Calculated properties

SrCuF4 [I4/mcm, tetragonal] by r2SCAN+D3(BJ) (remark: doubtful: it includes the strain energy of another functional's geometry) → ΔHf -3.07 eV/atom
Ta2Ga [I4/mmm, tetragonal] by N12 → ΔHf -0.17 eV/atom
Rb2MgZn2Se4 [C2/m, monoclinic] by r²SCAN → ΔHf -1.20 eV/atom
LuH2I [R-3m, rhombohedral] by optPBE-vdW → ΔHf -0.97 eV/atom
BaSrCuGa [R3m, rhombohedral] by HSE06 → ΔHf -0.24 eV/atom
Zn4STe3 [I-42m] by HSE06 → ΔHf -0.68 eV/atom
ordered La2TiMg0.5Zn0.5N [I4/mmm, tetragonal] by r2SCAN+rVV10 → ΔHf -0.77 eV/atom
MgZn2SSeTe [P1, triclinic] by LDA (remark: doubtful: it includes the strain energy of another functional's geometry) → ΔHf -0.78 eV/atom
AuGa5 [P-62m] by r2SCAN+SOC → ΔHf 0.11 eV/atom
Mg2Rh2P [P4/mbm] by vdW-DF-cx (remark: doubtful: it includes the strain energy of another functional's geometry) → ΔHf -0.58 eV/atom
CaAuRuSi2 [I-4m2, tetragonal] by RPA@r2SCAN → ΔHf -0.46 eV/atom
Rb2AsBr5 [I4mm] by r2SCAN+D4 → ΔHf -1.42 eV/atom